{"compound": "amorphous InGaZnO4 (cooled at 3 K/ps)", "system": "Ga atom (neighbours O at 1.81, 1.83 and 1.92 Å; H at 1.65 Å; nearest metal Zn at 3.06 Å; 1.65 Å from the defect) at an O vacancy holding two H (charge +2; as one H on metal and a hydroxyl; the missing O was bonded to 1 In, 1 Ga and 2 Zn; nearest metals Ga at 1.9 Å, Zn at 2.1 Å, Zn at 2.5 Å, In at 2.6 Å and Ga at 3.5 Å)", "method": "HSE06 on r2SCAN geometries", "remark": "such values missed their lab check; a learned potential made the glass; includes a lasting rearrangement of the glass", "gallium-71 quadrupolar coupling C_Q [MHz]": -14.8, "η (EFG)": 0.21}
{"compound": "the reaction CH2C(O)CHCO* → CHC(O)CHCO* + H* on Ru(10-11)", "method": "r2SCAN+rVV10//rev-vdW-DF2", "remark": "the same calculation in rev-vdW-DF2 missed its lab check", "forward barrier E_a,fwd, referenced to the adsorbed reactant [eV]": 0.92}
{"compound": "α-quartz silicon(IV) oxide", "space_group": "P3221, no. 154", "system": "Zr substituting for Si next to a missing O atom, charge -1, spin 1/2, about C1 symmetry, nucleus: Si with 4 O at 1.58 to 1.63 Å, 3.27 Å from the atom with the most spin", "method": "r2SCAN on HSE06 geometries", "remark": "the isotropic part lacks core polarization", "isotropic hyperfine interaction with the ²⁹Si nucleus [MHz]": -18.9, "anisotropic ²⁹Si hyperfine constant b (A∥ = a + 2b) [MHz]": -1.07}
{"compound": "rutile cell of 8 TiO2 formula units in which 1 Al and 1 Ta occupy Ti sites", "system": "lowest arrangement found, stress-free, space group Cm", "method": "r2SCAN+rVV10", "remark": "not checked against measurements", "fraction of O character at the top of the valence band": 0.98, "fractional contribution of titanium to the conduction band edge": 0.87, "fractional contribution of oxygen to the conduction band edge": 0.07, "fractional contribution of tantalum to the conduction band edge": 0.06}
{"compound": "amorphous In-Ga-Zn-O (In:Ga:Zn = 1:1:4)", "system": "O atom (bonded to 1 Ga and 3 Zn; 3.84 Å from the defect) at an O vacancy (charge +2; the missing O was bonded to 2 In and 2 Zn; nearest metals Zn at 2.4 Å, In at 2.4 Å, In at 2.4 Å, Zn at 2.9 Å and Zn at 3.4 Å)", "method": "r2SCAN meta-GGA", "remark": "not checked against measurements; a learned potential made the glass; without the cell's charged background, about 0.2 eV higher per unit of positive charge; with the core hole its sign may differ", "O 1s binding energy shift without final-state effects, relative to the O average in the defect-free film [eV]": -0.11, "O 1s BE shift (initial state only, same atom, defective minus pristine) [eV]": -0.12}
{"compound": "Langmuir–Hinshelwood step IrF5* + AlH3F* → IrHF5* + AlH2F* on Ir(111)", "method": "optB88-vdW//rev-vdW-DF2", "remark": "the same calculation in rev-vdW-DF2 missed its lab check; a bond is so stretched that an adsorbate may be little more than its pieces; the barrier may be far too high, as the path may not begin at the reactant's lowest pose; no saddle, and the path may rise further", "E_a along the proposed path (from separately adsorbed reactants) [eV]": 2.17}
{"compound": "amorphous Si3N4 with 4.3 NH2 and 4.3 NH per nm²", "system": "HfCl4 adsorbed on a full inhibitor layer of benzenethiol (bound by PhSH + NH2* → C6H5S* + NH3; 3.4 per nm²), less one molecule per cell,, 1.16 nm² cell, gas at 10 Pa", "method": "transition-state theory on rev-vdW-DF2//r2SCAN+rVV10", "remark": "not checked against measurements; one patch of a glass that a learned potential made; the slab has a lower form; with estimated vibrations", "log10 of the equilibrium fractional coverage of the molecular (non-dissociated) precursor state at 250 °C, ignoring its reactions": -3.7}
{"compound": "clean (001) surface of silicon with 2×1 periodicity", "system": "reaction SiF4(g) → SiF3* + F* (dissociative adsorption; the two halves go to the two atoms of one dimer) at whichever two nearby dimer atoms give the lowest path (bare Si and bare Si), 2.36 nm² cell", "method": "rev-vdW-DF2//r2SCAN+rVV10", "remark": "r2SCAN+rVV10 missed its lab check on barriers", "activation barrier relative to the adsorbed state [eV]": 0.40, "E_TS relative to separated reactants [eV]": 0.13, "reverse barrier [eV]": 1.81, "overall reaction barrier, maximum energy rise from any state to a subsequent state [eV]": 0.40}
{"compound": "Gd-doped rocksalt Al0.83Sc0.17N with 16.7% of the cation sites substituted", "system": "stress-free, one quasi-random Al32Sc8Gd8N48 cell", "method": "HSE06 on r2SCAN+rVV10 geometries", "remark": "not checked against measurements; 4f levels left out", "ΔE_v relative to wurtzite (anion alignment) [eV]": 0.94, "conduction band edge position relative to the wurtzite conduction band edge, aligned at the anions [eV]": -1.01}
{"compound": "ZnO", "space_group": "P63mc", "system": "I1 stacking fault on (0001), under 3% compressive strain along the plane's normal, counting the work against that constant stress, repeated every 48 Å", "method": "HSE06 on r2SCAN geometries", "remark": "not checked against measurements", "calculated narrowing of the energy gap E_g [eV]": 0.038, "valence-band offset relative to the perfect crystal (positive when the edge is higher) [eV]": 0.021, "CBM shift relative to the perfect crystal [eV]": -0.017, "calculated reference band gap, defect-free bulk [eV]": 2.648}
{"compound": "single W adatom on a free-standing pristine 1T-TiS2 monolayer", "method": "HSE06+rVV10 on r2SCAN+rVV10 geometries", "remark": "not checked against measurements; a trap on the path costs more to leave; assumes that the spin changes freely", "penetration barrier through the sheet from the landing site [eV]": 0.72}
{"compound": "bare Mo(110)", "system": "reaction Ru(tmm)(CO)3 → C7H5O3Ru* + H* (by C-H scission; Ru(tmm)(CO)3 = tricarbonyl(trimethylenemethane)ruthenium) at a full inhibitor layer of acetylacetone (enol) (bound by Hacac → C5H7O2* + ½ H2; 3.3 per nm²), 1.54 nm² cell, gas at 10 Pa", "method": "transition-state theory on r2SCAN+rVV10", "remark": "not checked against measurements; with estimated vibrations", "log₁₀ of the Arrhenius prefactor for the surface reaction starting from the adsorbed state, in s⁻¹, at 250 °C": 10.6, "log10 k_fwd (k_fwd in s⁻¹, adsorbed reactant) at 250 °C": -16.4}
{"compound": "CH2CH(C)O* → CHCH(C)O* + H* on Rh(211)", "method": "rev-vdW-DF2", "remark": "this method missed its lab check", "forward barrier E_a,fwd, referenced to the adsorbed reactant [eV]": 0.94}
{"compound": "aqueous conversion of [Ga(C6H6O7)(H2O)4]⁺ (octahedral, singlet, ligand bound by 1 alcohol O and 1 carboxyl O, protonated at carboxyl O ×2) to [Ga(C6H6O7)(H2O)3]⁺ (octahedral, singlet, ligand bound by 1 alcohol OH and 2 carboxyl O, protonated at carboxyl O and coordinated alcohol O)", "system": "balanced by liquid water; ligand, in any protonation state: citrate", "method": "r2SCAN-D4/SMD//B3LYP-D4 with no outer waters", "remark": "not checked against measurements", "standard Gibbs energy change at 25 °C [kJ/mol]": 2.2}
{"compound": "reaction [TaO(OH)4(H2O)]⁻ + H4SiO4 ⇌ [TaO(H3SiO4)(OH)3(H2O)]⁻ + H2O in aqueous solution", "system": "ligand, in any protonation state: silicate", "method": "ωB97M-V/C-PCM//B3LYP-D4 with no outer waters", "remark": "not checked against measurements, and ωB97M-V/SMD's mean absolute error on binding constants is 8.1 log units", "log10 equilibrium constant (25 °C)": 6.1}
{"compound": "NiAl", "space_group": "Pm-3m", "system": "free-standing 3 nm thick (100) film, 21 atomic layers, both faces Al-terminated, 300 K, current along [010], by projection on atomic spheres", "method": "r2SCAN meta-GGA", "G_surf/G_total (ballistic, surface states having over 75% of their weight within 5 Å of the surface) [%]": 4}